Within DFT-PBEsol, the band of the Si-O stretch of OH bonded to Si (mixed with the motion of the slab's own bonds; the higher in wavenumber of 2 such; 2 modes per cell) at the reacting site before the step O-H* + O-Hf(C5H5)(NMe2)2* → (O)2Hf(C5H5)(NMe2)* + HNMe2 (earlier: HfCp(NMe2)3 binds at O-H and loses NMe2 as HNMe2) on amorphous SiO2 with 4.1 OH per nm² (1.5 nm² cell) (remark: not checked against measurements; one small patch, and a learned potential made the glass; rough, from few k-points) is found to have an I_IR per cell (in-plane, x + y) of 180 km/mol.